| Crystal | Symmetry | System | Functional | Remark | Result | experiment |
|---|---|---|---|---|---|---|
| SrEu(CO3)2 | Pmm2 | - | r²SCAN+U, with Eu²⁺ and U = 5 eV | - | position of the lowest empty 4f level by r2SCAN+U 12.4 eV; position of the highest filled 4f level by r2SCAN+U 1.5 eV | - |
| Ti2VN3 | Immm | - | GGA-PBE | - | volume 9.3 Å³ per atom | - |
| MnOs | Pnma | double counting: following, kelvin: 600 | PBEsol+DMFT at 600 K, paramagnetic | - | paramagnet's gap by DMFT 0.0 eV; mass enhancement by DMFT 1.9; electronic heat capacity coefficient γ by DMFT, per formula unit 10.0 mJ/(mol K²); paramagnet's largest lasting local moment along one axis by DMFT 1.0 μB; largest instantaneous local moment along one axis by DMFT 2.38 μB | - |
| CsBa3GeCl3 | Pm-3m | - | HSEsol | - | density 4.24 g/cm³; energy above competing phases 30 meV/atom | - |
| K2PbCl6 | P21/c | - | r²SCAN+rVV10 | - | energy to give off Cl2 0.77 eV per molecule; mass that the first step gives off as Cl2 14.2 % | - |
| TmCd3 | Cmcm | - | r²SCAN | 4f moments left out | net magnetic moment 0.00 μB per atom | - |
| Na5AuSb2 | R-3m | - | r²SCAN | - | volume 27.3 Å³ per atom | - |
| Pd3Cu4Be8 | I4/mmm | - | r²SCAN | - | shear modulus 70 GPa; Young's modulus 183 GPa | - |
| WFe4NiAl4 | R-3m | - | r²SCAN | - | volume 11.9 Å³ per atom | - |
| Tl2TeSe4 | C2/m | - | r²SCAN+rVV10 | - | net magnetic moment 0.00 μB per atom | - |
| HoBi2O4I | P4/mmm | - | GGA-PBE | - | formation energy -1.91 eV per atom | - |
| Mg2SiS4 | Pnma | - | r²SCAN | - | formation energy -1.25 eV per atom | - |
| ZrTiS2 | P-6m2 | - | r²SCAN | - | net magnetic moment 0.00 μB per atom | - |
| (H3O)Cl3 | C2/m | - | r²SCAN+D4 | - | formation energy -0.71 eV per atom | - |
| alpha-BeO | - | start: r²SCAN | G0W0@r²SCAN | - | least direct gap by G0W0 from r2SCAN 11.18 eV; excess of the least direct gap over the band gap by G0W0 from r2SCAN 0.00 eV | band gap = 10.6 eV |
| NaMgAlF6 | P-31c | - | HSE | - | calculated least direct gap 9.94 eV | - |